Calculated properties

r2SCAN+rVV10 run on rubidium nickel bromide (Rb2NiBr6) (P21/m, monoclinic) finished: magnetic moment = 0.00 μB per atom
DFT (PBE) run on lithium copper aluminum sulfide (Li4CuAlS4) (P21, monoclinic) finished: calculated least direct gap = 2.71 eV
a study of an altermagnet's splitting in HSE06 (with r2SCAN+U+rVV10's k-mesh correction) run on MnFe2O2F4 (P42/mnm, tetragonal) (remark: from a coarse k-mesh) finished: mean altermagnetic splitting in HSE06 = 0.223 eV
r2SCAN+U run on manganese vanadium tungsten oxide (Mn2VWO6) (P1, triclinic) (remark: the magnetic order is undecided) finished: largest atomic moment = 4.12 μB, magnetisation = 0.00 T
DFT (r2SCAN) run on Pt-Zn-Pb compound PtZnPb (Pnma, orthorhombic) finished: magnetic moment = 0.00 μB per atom
DFT (r2SCAN) run on lithium osmium oxide (LiOsO3) (P6322, hexagonal) finished: largest atomic moment = 0.98 μB, magnetisation = 0.00 T, size of the spin polarisation at Fermi level = 0.0 %, lead of parallel spins over the best other order = -139 meV per magnetic atom
r2SCAN+rVV10, harmonic run on ordered In0.5Al0.5Te (I4/mcm, tetragonal), element: In finished: lowest optical phonon at Γ (negative if imaginary) by r2SCAN = -33 cm⁻¹, highest phonon at Γ without the LO shift by r2SCAN = 343 cm⁻¹, lowest phonon among the waves that double the cell (negative if imaginary) by r2SCAN = -27 cm⁻¹, most imaginary phonon (negative, or 0 if there is none) by r2SCAN = -33 cm⁻¹, top of the phonon spectrum by r2SCAN = 347 cm⁻¹
DFT (r2SCAN) run on SrCa2SnO (P4/mmm) finished: shear modulus = 46 GPa, Young's modulus = 109 GPa
r2SCAN+rVV10 run on sodium gold antimonide (Na5AuSb2) (R-3m, rhombohedral) finished: calculated least direct gap = 1.07 eV
hybrid DFT (HSE06) run on Sr2Pb(PO4)2 (R3m, rhombohedral) finished: calculated band gap = 5.87 eV
DFT (PBE) run on Cs4EuSi2Te6 (C2) finished: largest atomic moment = 6.89 μB, magnetisation = 0.14 T, lead of parallel spins over the best other order = 0.0 meV per magnetic atom
DFT (r2SCAN) run on lithium copper chloride (Li3CuCl4) (P-43m, cubic) finished: magnetic moment = 0.00 μB per atom
DFT (PBEsol) run on RhO(OH) (Pmn21, orthorhombic) finished: density = 6.98 g/cm³
DFT (PBE) run on aluminum chromium oxide (Al3CrO6) (R3, rhombohedral) finished: largest atomic moment = 2.37 μB, magnetisation = 0.00 T, lead of parallel spins over the best other order = -3 meV per magnetic atom
DFT (r2SCAN) run on Li2LaAg2 (I4/mmm) finished: density = 5.66 g/cm³, energy above competing phases = 60 meV/atom, states at Fermi level = 0.66 per eV per atom
DFT (PBEsol) run on Sc-Rh-Pb compound Sc2RhPb (Fm-3m, cubic) finished: density = 8.49 g/cm³, states at Fermi level = 0.76 per eV per atom
DFT (r2SCAN) run on TmRe (Pm-3m) finished: formation energy = 0.43 eV per atom
DFT (r2SCAN) run on Yb-Mg-Al compound Yb4Mg3Al (Im-3m, cubic) finished: magnetic moment = 0.07 μB per atom
DFT (r2SCAN) run on Ti-Fe-Co compound Ti4Fe3Co5 (P-6m2, hexagonal) finished: magnetic moment = 0.82 μB per atom
DFT (r2SCAN) run on CsInSn2S6 (P-31m) finished: magnetic moment = 0.00 μB per atom
DFT (r2SCAN) run on MnFe4Al8 (I4/mmm) finished: density = 5.04 g/cm³, energy above competing phases = 72 meV/atom, cohesive energy = 4.08 eV/atom, states at Fermi level = 0.44 per eV per atom
DFT (r2SCAN) run on palladium hafnium fluoride (PdHfF6) (R-3, rhombohedral) finished: largest atomic moment = 1.47 μB, magnetisation = 0.00 T, lead of parallel spins over the best other order = -6 meV per magnetic atom
DFT (r2SCAN) run on Ti2HgCBi2 (P63/mmc) finished: formation energy = -0.44 eV per atom
DFT (PBE) run on BaPtH6 (R-3m) finished: volume = 12.3 Å³ per atom